## monoclinic MnSb4SeS6 (space group C2/m)
r2SCAN+rVV10 shifted to the HSE06 gap results
n(0): 3.81
high-frequency dielectric constant ε_∞: 14.5
refractive index n (λ = 589 nm): 4.13
long-wavelength refractive-index anisotropy: 1.016
optical birefringence at 589 nm: 0.753
optical absorption edge at 1 μm⁻¹ (direct transitions only): 1.15 eV

## rhombohedral GeTa(PO4)3 (space group R3c)
r2SCAN shifted to the HSE06 gap results
n(0): 1.68
high-frequency dielectric constant ε_∞: 2.83
refractive index n (λ = 589 nm): 1.71
long-wavelength refractive-index anisotropy: 0.014
optical birefringence at 589 nm: 0.016
ν_d: 44

## RbCdVCl6 (space group C2)
r2SCAN+U+rVV10 shifted to the HSE06 gap results
n(0): 1.71
high-frequency dielectric constant ε_∞: 2.93
refractive index n (λ = 589 nm): 1.75
long-wavelength refractive-index anisotropy: 0.027
optical birefringence at 589 nm: 0.031
ν_d: 29

## orthorhombic CdSnSCl2 (space group Cmcm)
r2SCAN+rVV10 shifted to the HSE06 gap results
n(0): 2.30
high-frequency dielectric constant ε_∞: 5.27
refractive index n (λ = 589 nm): 2.41
long-wavelength refractive-index anisotropy: 0.082
optical birefringence at 589 nm: 0.095
ν_d: 15

## Cs2CaThS4 (space group P2/m)
r2SCAN+rVV10 shifted to the HSE06 gap results
n(0): 2.12
high-frequency dielectric constant ε_∞: 4.49
refractive index n (λ = 589 nm): 2.21
long-wavelength refractive-index anisotropy: 0.067
optical birefringence at 589 nm: 0.080
ν_d: 16

## As2SO6 (space group P21212)
r2SCAN+rVV10 shifted to the HSE06 gap results
n(0): 1.83
high-frequency dielectric constant ε_∞: 3.34
refractive index n (λ = 589 nm): 1.86
long-wavelength refractive-index anisotropy: 0.105
optical birefringence at 589 nm: 0.116
ν_d: 38

## trigonal BaMoAsO6 (space group P312)
r2SCAN+U shifted to the HSE06 gap results
n(0): 2.05
high-frequency dielectric constant ε_∞: 4.21
refractive index n (λ = 589 nm): 2.15
long-wavelength refractive-index anisotropy: 0.119
optical birefringence at 589 nm: 0.170
optical absorption edge at 1 μm⁻¹ (direct transitions only): 2.41 eV

## rhombohedral NaPb2ScO6 (space group R3)
r2SCAN shifted to the HSE06 gap results
n(0): 2.29
high-frequency dielectric constant ε_∞: 5.27
refractive index n (λ = 589 nm): 2.60
long-wavelength refractive-index anisotropy: 0.064
optical birefringence at 589 nm: 0.116
optical absorption edge at 1 μm⁻¹ (direct transitions only): 2.08 eV

## cubic BaCeO3 (space group Pm-3m)
r2SCAN shifted to the HSE06 gap results
n(0): 2.03
high-frequency dielectric constant ε_∞: 4.11
refractive index n (λ = 589 nm): 2.08
ν_d: 29
optical absorption edge at 1 μm⁻¹ (direct transitions only): 4.92 eV
theoretical offset of the absorption onset above the band gap: 0.65 eV

## orthorhombic Ce3NbO4S3 (space group Pbam)
r2SCAN shifted to the HSE06 gap results
n(0): 2.27
high-frequency dielectric constant ε_∞: 5.15
refractive index n (λ = 589 nm): 2.36
long-wavelength refractive-index anisotropy: 0.081
optical birefringence at 589 nm: 0.095
ν_d: 15

## Lu2Ru2O7 (space group Fd-3m)
r2SCAN shifted to the HSE06 gap results
n(0): 2.58
high-frequency dielectric constant ε_∞: 6.67
refractive index n (λ = 589 nm): 2.89
optical absorption edge at 1 μm⁻¹ (direct transitions only): 1.86 eV
theoretical offset of the absorption onset above the band gap: 0.30 eV
optical absorption edge at 10 μm⁻¹ (direct transitions only): 2.06 eV

## rhombohedral Rb4DyHo3Se8 (space group R-3m)
r2SCAN+rVV10 shifted to the HSE06 gap results
n(0): 2.27
high-frequency dielectric constant ε_∞: 5.16
refractive index n (λ = 589 nm): 2.41
long-wavelength refractive-index anisotropy: 0.104
optical birefringence at 589 nm: 0.144
optical absorption edge at 1 μm⁻¹ (direct transitions only): 3.49 eV

## C13H11CuNO4 (space group Cc)
r2SCAN+rVV10 shifted to the HSE06 gap results
n(0): 1.88
high-frequency dielectric constant ε_∞: 3.53
refractive index n (λ = 589 nm): 1.96
long-wavelength refractive-index anisotropy: 0.165
optical birefringence at 589 nm: 0.210
ν_d: 13

## C6H6Br2Cl2CuN4 (space group P21/c)
r2SCAN+rVV10 shifted to the HSE06 gap results
n(0): 1.78
high-frequency dielectric constant ε_∞: 3.18
refractive index n (λ = 589 nm): 1.82
long-wavelength refractive-index anisotropy: 0.289
optical birefringence at 589 nm: 0.306
ν_d: 31

## Na4PdU3N8 (space group C2/m)
r2SCAN shifted to the HSE06 gap results
n(0): 2.68
high-frequency dielectric constant ε_∞: 7.19
refractive index n (λ = 589 nm): 3.20
long-wavelength refractive-index anisotropy: 0.830
optical birefringence at 589 nm: 1.340
optical absorption edge at 1 μm⁻¹ (direct transitions only): 2.09 eV

## trigonal LiPbMoF6 (space group P-31c)
r2SCAN+U shifted to the HSE06 gap results
n(0): 1.66
high-frequency dielectric constant ε_∞: 2.76
refractive index n (λ = 589 nm): 1.69
long-wavelength refractive-index anisotropy: 0.005
optical birefringence at 589 nm: 0.005
ν_d: 35

## orthorhombic CaMnO(BO3) (space group Pnma)
r2SCAN+U shifted to the HSE06 gap results
n(0): 1.88
high-frequency dielectric constant ε_∞: 3.52
refractive index n (λ = 589 nm): 1.92
long-wavelength refractive-index anisotropy: 0.140
optical birefringence at 589 nm: 0.160
ν_d: 27

## LiLa2AgO2Se2 (space group P-4m2)
r2SCAN shifted to the HSE06 gap results
n(0): 2.41
high-frequency dielectric constant ε_∞: 5.81
refractive index n (λ = 589 nm): 2.55
long-wavelength refractive-index anisotropy: 0.038
optical birefringence at 589 nm: 0.053
ν_d: 13

## rhombohedral AgScTe2 (space group R3m)
r2SCAN shifted to the HSE06 gap with spin–orbit coupling results
n(0): 3.11
high-frequency dielectric constant ε_∞: 9.66
refractive index n (λ = 589 nm): 3.87
long-wavelength refractive-index anisotropy: 0.053
optical birefringence at 589 nm: 0.142
optical absorption edge at 1 μm⁻¹ (direct transitions only): 1.57 eV

## rhombohedral Ca2AuO2Cl (space group R-3m)
r2SCAN shifted to the HSE06 gap results
n(0): 1.99
high-frequency dielectric constant ε_∞: 3.97
refractive index n (λ = 589 nm): 2.06
long-wavelength refractive-index anisotropy: 0.039
optical birefringence at 589 nm: 0.066
ν_d: 19

## trigonal AcPtPuO6 (space group P-31c)
r2SCAN shifted to the HSE06 gap results
n(0): 2.20
high-frequency dielectric constant ε_∞: 4.84
refractive index n (λ = 589 nm): 2.30
long-wavelength refractive-index anisotropy: 0.156
optical birefringence at 589 nm: 0.199
optical absorption edge at 1 μm⁻¹ (direct transitions only): 2.67 eV

## Th(AsO4)F (space group C2/m)
r2SCAN shifted to the HSE06 gap results
n(0): 1.70
high-frequency dielectric constant ε_∞: 2.90
refractive index n (λ = 589 nm): 1.72
long-wavelength refractive-index anisotropy: 0.037
optical birefringence at 589 nm: 0.039
ν_d: 56

## Zn2Fe(PO4)2·4H2O (space group P21/c)
r2SCAN+U shifted to the HSE06 gap results
n(0): 1.62
high-frequency dielectric constant ε_∞: 2.63
refractive index n (λ = 589 nm): 1.63
long-wavelength refractive-index anisotropy: 0.033
optical birefringence at 589 nm: 0.033
ν_d: 62
experiment: refractive index = 1.616 (phosphophyllite, at 589 nm, greatest principal value), size of the birefringence = 0.021 (phosphophyllite, at 589 nm)

## triclinic RbCuBr6 (space group P-1)
r2SCAN+rVV10 shifted to the HSE06 gap results
n(0): 3.16
high-frequency dielectric constant ε_∞: 9.96
refractive index n (λ = 589 nm): 2.38
long-wavelength refractive-index anisotropy: 2.470
optical birefringence at 589 nm: 1.345
optical absorption edge at 1 μm⁻¹ (direct transitions only): 0.94 eV

## K2PuNb3O12 (space group R-3m)
r2SCAN shifted to the HSE06 gap results
n(0): 2.19
high-frequency dielectric constant ε_∞: 4.81
refractive index n (λ = 589 nm): 2.35
long-wavelength refractive-index anisotropy: 0.030
optical birefringence at 589 nm: 0.014
optical absorption edge at 1 μm⁻¹ (direct transitions only): 2.84 eV

## monoclinic C13H11N3O2 (space group Cc)
r2SCAN+rVV10 shifted to the HSE06 gap results
n(0): 2.12
high-frequency dielectric constant ε_∞: 4.51
refractive index n (λ = 589 nm): 2.96
long-wavelength refractive-index anisotropy: 0.899
optical birefringence at 589 nm: 2.140
optical absorption edge at 1 μm⁻¹ (direct transitions only): 2.19 eV

## MgO (space group P42/mnm)
r2SCAN shifted to the HSE06 gap results
n(0): 1.62
high-frequency dielectric constant ε_∞: 2.61
refractive index n (λ = 589 nm): 1.64
long-wavelength refractive-index anisotropy: 0.010
optical birefringence at 589 nm: 0.012
ν_d: 43
experiment: MgO (Fm-3m): refractive index = 1.7 (infrared material), electronic permittivity = 3 (from n squared)

## monoclinic SrLaGaS4 (space group P21/m)
r2SCAN+rVV10 shifted to the HSE06 gap results
n(0): 2.34
high-frequency dielectric constant ε_∞: 5.48
refractive index n (λ = 589 nm): 2.45
long-wavelength refractive-index anisotropy: 0.056
optical birefringence at 589 nm: 0.049
optical absorption edge at 1 μm⁻¹ (direct transitions only): 3.50 eV

## triclinic RhSnF6 (space group P-1)
r2SCAN shifted to the HSE06 gap results
n(0): 1.61
high-frequency dielectric constant ε_∞: 2.59
refractive index n (λ = 589 nm): 1.64
long-wavelength refractive-index anisotropy: 0.054
optical birefringence at 589 nm: 0.079
ν_d: 17

## Cs2K2RuO4 (space group C2/m)
r2SCAN shifted to the HSE06 gap results
n(0): 1.95
high-frequency dielectric constant ε_∞: 3.79
refractive index n (λ = 589 nm): 2.17
long-wavelength refractive-index anisotropy: 0.250
optical birefringence at 589 nm: 0.448
optical absorption edge at 1 μm⁻¹ (direct transitions only): 2.10 eV

## trigonal BaV2SiO8 (space group P-3)
r2SCAN shifted to the HSE06 gap results
n(0): 1.96
high-frequency dielectric constant ε_∞: 3.83
refractive index n (λ = 589 nm): 2.01
long-wavelength refractive-index anisotropy: 0.036
optical birefringence at 589 nm: 0.036
ν_d: 27

## tetragonal In3CrF6 (space group P4/mnc)
r2SCAN+U shifted to the HSE06 gap results
n(0): 2.04
high-frequency dielectric constant ε_∞: 4.15
refractive index n (λ = 589 nm): 2.16
long-wavelength refractive-index anisotropy: 0.006
optical birefringence at 589 nm: 0.011
optical absorption edge at 1 μm⁻¹ (direct transitions only): 3.42 eV